{"formula": "MnPd2Ga", "case": "(100) film, about 8 Å thick ({110} on the underlying tetragonal axes), with Al for the outermost Ga", "xc": "HSE06", "work function [eV]": 4.32}
{"formula": "ZrMoN", "sg": "P4/nmm", "case": "(100) surface, 6.4 Å film", "xc": "r2SCAN+SOC", "work function [eV]": 3.26}
{"formula": "AuIn6Bi2 (100)", "sg": "P2/m, monoclinic", "case": "13.4 Å film", "xc": "PBEsol", "work function [eV]": 4.12}
{"formula": "CaNi2Ga (10-10)", "sg": "P6_3/mmc, hexagonal", "case": "10.6 Å film", "xc": "PBEsol", "work function [eV]": 3.56}
{"formula": "BaRh4Sn6", "sg": "I-42m", "case": "(001) surface, 14.4 Å film", "xc": "HSE12s", "work function [eV]": 4.27}
{"formula": "FePdSb4", "sg": "P21/c", "case": "(010) surface, 6.4 Å film", "xc": "r²SCAN", "remark": "doubtful: the cells may differ in a second way, such as a distortion that only some of them made, so their differences needn't come from the stated change", "work function [eV]": 4.56}
{"formula": "LaNi4Si2 (101)", "sg": "I4/mcm, tetragonal", "case": "12.8 Å film", "xc": "HSE06", "work function [eV]": 3.46}
{"formula": "gadolinium chromate(V) (GdCrO4)", "case": "(110)-oriented slab, about 10 Å thick, with S for the outermost O", "xc": "PBEsol", "work function [eV]": 5.16}
{"formula": "CuAuSn", "sg": "F-43m", "case": "(110) surface, 10.7 Å film", "xc": "r²SCAN", "work function [eV]": 4.62}
{"formula": "Rh4NiSi2 (0001)", "sg": "R-3m, rhombohedral", "case": "13.1 Å film", "xc": "r2SCAN+rVV10", "work function [eV]": 4.49}
{"formula": "tetragonal tungsten monoboride (100)", "case": "6.2 Å film", "xc": "PBEsol", "work function [eV]": 4.67}
{"formula": "Ru2CoAl3 (101)", "sg": "P4/mmm, tetragonal", "case": "5.6 Å film", "xc": "r²SCAN", "work function [eV]": 4.20}
{"formula": "Hf4Zr3Ti (010)", "sg": "Pmn2_1, orthorhombic", "case": "12.6 Å film", "xc": "r²SCAN", "work function [eV]": 3.13}
{"formula": "SrLaAu3 (001)", "sg": "Cmcm, orthorhombic", "case": "9.1 Å film", "xc": "HSE06", "work function [eV]": 3.12}
{"formula": "PdAgS4", "sg": "P2/c", "case": "(010) surface, 11.6 Å film", "xc": "N12", "work function [eV]": 5.00}
{"formula": "Sr2LaF8 (001)", "sg": "Immm, orthorhombic", "case": "18.2 Å film", "xc": "vdW-DF3-opt2", "work function [eV]": 6.53}
{"formula": "Ta3Cu2Al3", "sg": "P3m1", "case": "(11-20) surface, 6.5 Å film", "xc": "HISS", "work function [eV]": 4.46}
{"formula": "Ba5Ca", "sg": "P-62m", "case": "(10-10) surface, 6.4 Å film", "xc": "HSE06", "remark": "doubtful: the cells may differ in a second way, such as a distortion that only some of them made, so their differences needn't come from the stated change", "work function [eV]": 2.35}
{"formula": "MgPd2As", "case": "(001)-oriented slab, about 8 Å thick (on the ordered crystal's own axes), with Cd for the outermost Mg", "xc": "HSE06", "work function [eV]": 4.74}
{"formula": "Hf6Sn2Ge", "case": "(10-10)-oriented slab, about 13 Å thick (on the ordered crystal's own axes)", "xc": "HSE06", "work function [eV]": 3.99}
{"formula": "Au3Ag4Sn2 (100)", "sg": "C2/m, monoclinic", "case": "8.9 Å film", "xc": "MVS", "work function [eV]": 4.51}
{"formula": "BaTiRhP2", "sg": "I-4m2", "case": "(100) surface, 7.9 Å film", "xc": "PBEsol", "work function [eV]": 3.64}
{"formula": "Rh4NiIn5", "sg": "P4/mmm", "case": "(110) surface, 6.6 Å film", "xc": "PBEsol", "work function [eV]": 4.61}
{"formula": "Ca3ZnAl3Sn2 (10-10)", "sg": "P-62m, hexagonal", "case": "18.8 Å film", "xc": "SCAN+rVV10", "work function [eV]": 3.22}
{"formula": "W3Mo (100)", "sg": "P4/nmm, tetragonal", "case": "6.3 Å film", "xc": "HSE06", "work function [eV]": 3.91}
{"formula": "Ti3Ru2Sn3 (10-10)", "sg": "P-62m, hexagonal", "case": "12.6 Å film", "xc": "AM05", "work function [eV]": 3.75}
{"formula": "Th2S2SeH2", "case": "As substituting for Se in a sheet, 1 in 4", "xc": "PBEsol", "work function [eV]": 6.89}
{"formula": "TiNi3Zn2 (101)", "sg": "P4/mmm, tetragonal", "case": "10.5 Å film", "xc": "PBEsol", "work function [eV]": 4.39}
{"formula": "LaAu2Zn2 (100)", "sg": "I4/mmm, tetragonal", "case": "4.1 Å film", "xc": "r²SCAN", "work function [eV]": 3.80}
{"formula": "CaZn2Al2", "case": "(100) film, about 8 Å thick, with Ga for the outermost Al", "xc": "LDA", "work function [eV]": 3.97}
{"formula": "Mn5Rh (10-10)", "sg": "P-62m, hexagonal", "case": "15.1 Å film", "xc": "WC", "work function [eV]": 4.39}
{"formula": "MgNi6In5", "sg": "C2/m", "case": "(100) surface, 13.1 Å film", "xc": "r²SCAN", "work function [eV]": 4.59}